Computed values

compound; symmetry; system; functional; remark; result
hydroxylated (-111)-oriented monoclinic HfO2 surface with 2.3 × 10¹⁴ terminal and 2.3 × 10¹⁴ bridging OH per cm²; -; "band of the Hf-F stretch of F bonded to Hf and W (mixed with the antisymmetric W-F stretch of F bonded to Hf and W; skeletal bend at W bonded to five F and two O; the lower in wavenumber of 2 such; one mode per cell) at the reacting site after the step O-H* + WF6 → O-WF5* + HF, supercell cross-section 1.3 nm²"; r2SCAN+rVV10; "other bonds also changed, which the equation doesn't show; the product may have lower forms"; "average length of the bonds undergoing the stretching vibration 2.114 Å; longitudinal Cartesian force constant between the bonded atoms 6.1 eV/Å²; proportion of the band due to the named motion 47 %"
In-Ga-Zn oxide (amorphous, 3:1:1 metal atomic ratio); -; "O atom (bonded to 4 In; 3.13 Å from the defect) at an O vacancy with one H 2.7 Å away (charge -1; as H on metal; the missing O was bonded to 2 In and 1 Ga; the metals nearest to the vacant site are In at 1.5 Å, Ga at 1.7 Å, In at 2.9 Å, Zn at 3.2 Å and In at 3.3 Å)"; r2SCAN; "such values missed their lab check; a learned potential made the glass; metals trap two of the electrons, and in HSE06 such forms are almost never as stable as charge +1; includes a lasting rearrangement of the glass"; "¹⁷O quadrupolar coupling constant C_Q 3.04 MHz; electric field gradient asymmetry parameter 0.35"
Mo3Al; Pm-3n; V on Al's site; RPBE on r2SCAN geometries; not checked against measurements; V impurity formation energy, referenced to bulk V and bulk Al 1.08 eV
non-crystalline HfO2 layer over a non-crystalline InGa3Zn2O8 underlayer; -; "Ga atom (bonded to 4 O at 1.79 to 1.92 Å; 2.3 Å from the defect's centre; 2.0 Å into the amorphous InGa3Zn2O8 from the interface) at an O vacancy with added 2 F (charge 0; 2.4 Å into the amorphous InGa3Zn2O8 from the interface) in a stack"; HSE06; one small model of the interface; q_Ga (IAO, ground state) 1.05 e
PtSi; No. 62; free-standing 1.68 nm thick (100) film, 24 atomic layers thick, terminated on each side by Si 0.96 Å above the next Pt plane before relaxation, current in the [010] direction at 300 K; r2SCAN; not checked against measurements; "ballistic Landauer conductance per width 7.51 G₀/nm; Sharvin conductance per unit area 0.345 ×10¹⁵ S/m²; ballistic conductance per unit area relative to bulk 0.805; σ/σ_bulk in the constant relaxation time approximation with τ = τ_bulk 0.682"
bare Pt(111); -; "surface Pt atom (bonded to 9 Pt, and to Ta of the adsorbate; 0.1 Å above the adsorbate-free surface's top heavy atom; one of 2 alike) beside the adsorbed product of the step TaCl5 → TaCl4* + Cl*, coverage 0.94 per nm²"; PBEsol ΔSCF on r2SCAN+rVV10 geometries; "its lab check passed, but had no case like this; the program warned about the relaxation's electronic state; the product may have lower forms"; "Pt 4f7/2 BE (vs. EF, one-point calibration to experiment) 71.18 eV; platinum 4f7/2 core-electron binding energy shift (ΔCEBE) from the same level in the substrate 0.12 eV"
Ni adatom at a close-packed Nb(110) step; -; -; PBEsol; -; energy change on moving from the terrace to the foot of the step -0.592 eV
zinc-blende BN; -; copper-on-boron substitution, total magnetization (μB): 2 for q = 0, 1 for q = -1, metastable minimum for q = 0; DD-r2SCAN; -; "trap level Et − Ev (0/−) 2.22 eV; trap depth Ec − Et (0/−) 4.46 eV"
MoOCl3 adsorbed on Mo(110) precovered with 7.1 CH3 per nm²; -; 1.12 nm² cell; optB88-vdW//rev-vdW-DF2; "the same calculation in rev-vdW-DF2 missed its lab check on clean surfaces; the layer rearranges into a higher form than its reference, and a lower one may exist"; E_ads (negative if bound) -2.67 eV
surface reaction MoBr(ads) → Mo(ads) + Br(ads) on tetragonal MoSi2(112) (Si-terminated, O precoverage 12.1 nm⁻²); -; cell cross-section 1.24 nm^2; harmonic transition-state theory on r2SCAN+rVV10//rev-vdW-DF2; "the same calculation in rev-vdW-DF2 missed its lab check on clean surfaces' barriers; the surface itself rearranges; the layer rearranges into a higher form than its reference, and a lower one may exist; an adsorbed atom has sunk below the surface; the layer has a lower arrangement that the search missed; may include a further rebuilding of the surface"; log10 kb (s⁻¹ per site, unit coverages) at 300 °C 4.0
Ta; No. 229; Br trapped at a vacancy, vacancies in thermal equilibrium, HBr and H2 partial pressures of 1 bar each, neglecting compound formation; r2SCAN; not checked against measurements; "log10 of the bromine solubility (atoms per host atom) at 100 °C -38.4; log10 of the bromine solubility (atoms per host atom) at 400 °C -22.8; log10 of the bromine solubility (atoms per host atom) at 800 °C -15.4"
Ti; P63/mmc; free-standing 3.01 nm thick (0001) film, 13 atomic layers; PBEsol on rescaled r2SCAN geometries; functionals differ widely on its moments; density of states at the Fermi level 1.13 states/(eV atom)
the reaction Al(acac)(CH3)2* → Al(acac)(CH3)* + CH3* on Cu(111); -; acac: acetylacetonate; RPBE//rev-vdW-DF2; the reactant is unbound in this method, so this means little; activation energy (Ea) relative to the adsorbed reactant state 1.17 eV
a-SiO2 surface at a coverage of 4.1 OH/nm²; -; "band of the rock of CH3 bonded to N (the lower in wavenumber of 2 such; one mode per cell) at the reacting site after the step (O)2Hf(NEtMe)2* + H2O → (O)2Hf(NEtMe)(OH)* + HNEtMe (earlier: Hf(NEtMe)4 binds at O-H and loses NEtMe as HNEtMe, then the grafted group loses NEtMe as HNEtMe to another O-H), supercell cross-section 1.5 nm²"; r2SCAN+rVV10; "such values missed their lab check in r2SCAN+rVV10; one small patch, and a learned potential made the glass; the product may have lower forms"; harmonic vibrational frequency 1131 1/cm
thermal atomic layer deposition of nickel on Ni(111) from Ni(dmap)2 and HCHO, dosed in that order; -; doses: 10 Pa for 2 s then 100 Pa for 10 s, with 5 s purges, dmap: 1-dimethylamino-2-propoxide; a mean-field microkinetic model on optB88-vdW//rev-vdW-DF2 (worse than guessing on published processes); "this model missed its lab check; the model has no sink for the precursor's carbon, so any that stays limits growth; unlimited, CVD-like growth from an endless supply of gas, with solid C favoured"; net areal density of Ni atoms added per cycle at 400 °C 40 atoms/nm²
the reaction CNH* → NH* + C* on Al/Ru-terminated RuAl(110); -; -; harmonic transition-state theory on r2SCAN+rVV10//rev-vdW-DF2; "the same calculation in rev-vdW-DF2 missed its lab check on barriers; the slab's lower magnetic state isn't used"; "log10(kf/s⁻¹) at 200 °C 1.4; log10(kf/s⁻¹) at 300 °C 3.2; log10(kf/s⁻¹) at 400 °C 4.5; log10 kb (s⁻¹ per site, unit coverages) at 300 °C -2.7"